Computed values

According to r2SCAN+rVV10, an N atom (bonded to C and Ta) of intact adsorbed Ta(NtBu)(NEt2)3 on bare (0001) face of beta-Si3N4 (surface coverage 0.67 nm⁻²) (remark: the surface is metastable, as it has a lower form) has a bond length N-C of 1.44 Å, a bond length N-Ta of 1.75 Å and a height above the adsorbate-free surface's top heavy atom of 2.9 Å.
According to rev-vdW-DF2, the band of the O-H stretch of weakly hydrogen-bonded OH bonded to Si (4 modes per cell) at the reacting site before the step O-MoOCl3* + H2O → O-MoOCl2(OH)* + HCl (earlier: MoOCl4 binds at O-H and loses Cl as HCl) on Q³ α-cristobalite SiO2(101) surface (4.9 SiOH nm⁻²) (A_cell = 1.6 nm²) has a mean length of the stretching bonds of 0.975 Å.
According to rev-vdW-DF2//r2SCAN+rVV10, the reaction La(OiPr)3* → La vacancy + La(OiPr)3(g) at a top La atom (originally bonded to 9 F) on (0001)-oriented LaF3 surface (A = 1.33 nm² per surface cell) (remark: not checked against measurements) has a desorption energy of the etch product of 5.91 eV.
According to HSE06 on r2SCAN geometries, a Ga atom (bonded to 5 O; 3.38 Å from the defect) at interstitial H (charge -1; as a hydroxyl; nearest metals Ga at 2.4 Å, Ga at 2.4 Å, Ga at 2.5 Å, Ga at 2.7 Å and In at 2.9 Å) in amorphous InGaO_x (In/Ga = 1/2) (remark: such values missed their lab check; a learned potential made the glass; metals trap two of the electrons, and in HSE06 such forms are almost never as stable as charge +1; includes a lasting rearrangement of the glass) has a quadrupole coupling C_Q of ⁷¹Ga of -20.0 MHz.
At the ωB97M-V/SMD//B3LYP-D4 level, the aqueous-phase silicon–germanium bond oxidation of SiH(OH)2-GeH3 (a model cluster for SiGe) with H2O2 as the oxidant and F⁻ present (nonconcerted oxidation, 3 additional explicit H₂O, 1 M preformed etchant complex) (remark: this method missed its lab check; ωB97M-V's barriers for Ge and SiGe are far above those from measured etch rates) shows a gas-phase electronic part of the Gibbs energy barrier at 25 °C of 88.1 kJ/mol, a continuum solvation part of the Gibbs energy barrier at 25 °C of -31.9 kJ/mol, a zero-point part of the Gibbs energy barrier at 25 °C of -6.2 kJ/mol, a thermal enthalpy part of the Gibbs energy barrier at 25 °C of 1.3 kJ/mol and an entropic (-TΔS) part of the Gibbs energy barrier at 25 °C of -0.3 kJ/mol.
At the B3LYP-D4/C-PCM level, the first transition structure for solution-phase (water) oxidation of the Ge–Si linkage of GeH2(SiH3)–SiH3, a cluster model of SiGe, by H2O2 (6 further explicit waters, etchant at 1 mol/L, multistep oxidation; at this point: Si-O forms) shows a Ge-Si distance (bond to the leaving group) of 2.393 Å and a magnitude of the imaginary frequency of 52 cm-1.
According to r2SCAN+rVV10//rev-vdW-DF2, the reaction MoCl4* + B* → MoCl3* + BCl* on Mo(321) precovered with 16.2 B per nm² (lateral cell area: 1.11 nm²) (remark: the same calculation in rev-vdW-DF2 missed its lab check on clean surfaces' barriers; a pose with a barely broken bond is lower; an adsorbed state may be short-lived; it may split as it lands; the search may have missed a lower arrangement of the layer; only an estimate, as no saddle converged) has an activation barrier from the separately adsorbed reactants of 0.15 eV.
According to G0W0@ωB97X-D3(BJ)//ωB97X-D3(BJ), gaseous Mn(EtCp) (name: (ethylcyclopentadienyl)manganese) (remark: not checked against measurements) has a binding energy of occupied level 1 (counted from the highest, with levels of like energy grouped) of 6.9 eV, a binding energy of occupied level 2 (counted from the highest, with levels of like energy grouped) of 8.1 eV, a binding energy of occupied level 3 (counted from the highest, with levels of like energy grouped) of 8.3 eV, a binding energy of occupied level 4 (counted from the highest, with levels of like energy grouped) of 8.5 eV, a binding energy of occupied level 5 (counted from the highest, with levels of like energy grouped) of 8.8 eV and a binding energy of occupied level 6 (counted from the highest, with levels of like energy grouped) of 11.9 eV.
According to BEEF-vdW on rescaled rev-vdW-DF2 geometries, Mn in place of one Ti atom 2.2 Å below the TiN(100) surface (remark: the same calculation in rev-vdW-DF2 missed its lab check on pure metals) has a substitution energy (Mn taken from a free Mn atom, Ti returned to solid Ti) of -0.36 eV and a segregation energy (from the like site 4.2 Å deep, negative if this site is favored) of -0.20 eV.
At the LAK on r2SCAN geometries level, an O atom (bonded to 1 In and 2 Ga; 2.70 Å from the defect) at an O vacancy holding one H (charge -1; as H on metal; the missing O was bonded to 1 In and 2 Ga; nearest metals Ga at 2.0 Å, Ga at 2.2 Å, In at 2.3 Å, In at 2.8 Å and In at 3.5 Å) in amorphous InGaO_x (In/Ga = 1/1) (remark: such values missed their lab check; a learned potential made the glass; metals trap two of the electrons, and in HSE06 such forms are almost never as stable as charge +1; includes a lasting rearrangement of the glass) shows a quadrupole coupling C_Q of ¹⁷O of 5.38 MHz.
At the r2SCAN level, an α-In2Se3-type AlInSe3 monolayer ordered Se-Al-Se-In-Se upward (relaxation started from the polar configuration with the tetrahedral metal site below the octahedral one) (remark: not checked against measurements; another form is lower than the polar one) shows a theoretical band gap of 1.52 eV.
According to r2SCAN+rVV10, a surface Hf atom (bonded to 6 O, and to C of the adsorbate; 1.6 Å below the adsorbate-free surface's top heavy atom) beside the adsorbed product of the step Ni(CO)4 → Ni(CO)3* + CO on hydroxylated monoclinic HfO2(-111), with 2.3 terminal OH and 2.3 bridging OH per nm² (coverage 0.76 per nm²) (remark: the product may have lower forms) has a shortest bond length Hf-O of 2.01 Å, a longest bond length Hf-O of 2.29 Å and a bond length Hf-C (to the adsorbate) of 2.90 Å.
According to ωB97M-V//ωB97X-D3(BJ), the gas-phase dissociation AsMe2(SiMe3)⁺ → AsMe(SiMe3) + CH3⁺ (remark: not checked against measurements) has a dissociation energy at 0 K of 5.11 eV.
At the r2SCAN+rVV10 level, a C atom (in C3H7O; bonded to H, O and 2 C) of the adsorbed product of the step Ti(OiPr)4 → Ti(OiPr)3* + OiPr* on bare, unpassivated (101) surface of the anatase polymorph of TiO2 (surface coverage 0.86 nm⁻²) (remark: the product may have lower forms) shows a bond length C-H of 1.10 Å, a bond length C-O of 1.42 Å, a bond length C-C of 1.52 Å and a height above the adsorbate-free surface's top heavy atom of 2.2 Å.
At the PBEsol with a finer k-mesh on r2SCAN+rVV10 geometries level, (111)-oriented polar orthorhombic ZrO2 (space group Pca2_1) between short-circuited (0001)-oriented ruthenium electrodes (6 cation planes thick, hcp Ru strained to fit the film, abrupt single-domain model, polarization counted from cubic fluorite, with 1/2 N added for each outermost cation at its top interface, polarized toward the top interface) (remark: the same calculation in HSE06 missed its lab check) shows an electron barrier (interface that the polarization points away from) of 1.44 eV, an electron barrier (interface that the polarization points toward) of 1.77 eV, a hole barrier (interface that the polarization points away from) of 2.39 eV and a hole barrier (interface that the polarization points toward) of 2.06 eV.
At the r2SCAN+rVV10 level, the band of the Hf-Cl stretch of Cl bonded to Hf and W (one mode per cell) at the reacting site after the step HfCl4 → HfCl3* + Cl* on bare W(110) (1.1 nm² cell) (remark: the product may have lower forms) shows a mean length of the stretching bonds of 2.422 Å and a Cartesian force constant between the bond's two atoms (along the bond) of 8.8 eV/Å².
At the r2SCAN level, an N dangling bond (backed by two Si) near the interface of Si2N2O on Si(001) (0.9 Å into the amorphous Si2N2O from interface 1, total charge +1, reaction: N-H → bare N + H in a nearby bond) (remark: one path at one site in one model; not checked against measurements) shows an energy of the transition state relative to the neutral passivated site alone and a hole at the valence edge of Si of 2.59 eV and an energy of the final state relative to the neutral passivated site alone and a hole at the valence edge of Si of 2.04 eV.
According to PBEsol + Boltzmann transport, LiIr3 (space group Imm2, No. 44) (remark: the same calculation in r2SCAN missed its lab check) has a phonon-limited resistivity at 673 K (along a) of 22.4 μΩ cm, a phonon-limited resistivity at 673 K (along b) of 57.4 μΩ cm, a phonon-limited resistivity at 673 K (along c) of 41.2 μΩ cm and a phonon-limited resistivity at 673 K (averaged over directions) of 34.7 μΩ cm.
According to HSE06 on r2SCAN geometries, P on Si's site at the Si core of the Lomer edge dislocation in SiC (space group F-43m) (Burgers vector 1/2⟨110⟩, line along ⟨110⟩, glide plane (001), core structure: 5/7 ring, one defect per 12.3 Å of line) (remark: not checked against measurements; the crystal between the cell's cores is strongly sheared) has a most stable charge state (at the core, Fermi level at mid-gap) of 1 e and a most stable charge state (in the bulk, Fermi level at mid-gap) of 1 e.
According to RPBE//rev-vdW-DF2, atomic Cl adsorbed on Ni/Si-terminated NiSi(111) precovered with 1.3 iPr-amd per nm² (1.54 nm² cell, iPr-amd: N,N'-diisopropylacetamidinate) (remark: the same calculation in rev-vdW-DF2 missed its lab check on clean surfaces) has an adsorption energy (negative if bound) of -3.38 eV.
At the r2SCAN+rVV10 level, the band of the bend of OH bonded to Hf and two La (the 2nd highest in wavenumber of 3 such; one mode per cell) at the reacting site after the step O-H* + HfCl4 → O-HfCl3* + HCl on hydroxylated (0001) face of La2O3 in the hexagonal phase with an areal density of 10.0 OH per nm² (A_cell = 1.2 nm²) (remark: not checked against measurements; one of several forms of this termination; the product may have lower forms) shows an infrared intensity (per cell, field normal to the surface) of 12 km/mol.
At the r2SCAN molecular dynamics level, one impact of a neutral 15 eV Ar atom on F/Si(100)-(2×1) (two F per dimer, one on each atom) (incident along the normal, aimed at a point 0.1 Å from the middle of the widest gap between the top atoms, on a line that passes 1.89 Å from Si 1.2 Å below the top and 0.15 Å from Si 2.5 Å below the top, slab at 0 K, depth below the host's uppermost atom (above it counts as negative)) (remark: one trajectory, not a mean) shows a depth of the projectile (at 49.1 fs) of 0.47 Å, a depth of the projectile (at 53.9 fs) of 0.71 Å, a depth of the projectile (at 155.6 fs) of 0.88 Å, a depth of the projectile (at 281.6 fs) of 0.15 Å, a depth of the projectile (at 386.6 fs) of -1.75 Å and a depth of the projectile (at 476.6 fs) of -3.64 Å.
According to ωB97X-D3(BJ), gaseous TaBr3I2 has a dipole moment of 0.43 D.
At the r2SCAN ΔSCF level, C on B's site next to interstitial H in BN (space group F-43m) (charge -2, atom: B with 3 N at 1.46 to 1.60 Å and 1 C at 1.59 Å, 1.6 Å from the defect) (remark: such values missed their lab check, which had only other elements) shows a core-level B 1s binding-energy shift (relative to the perfect crystal) of -2.86 eV, an initial-state part of the B 1s shift (relative to the perfect crystal) of -2.74 eV and a final-state (screening) part of the B 1s shift (relative to the perfect crystal) of -0.12 eV.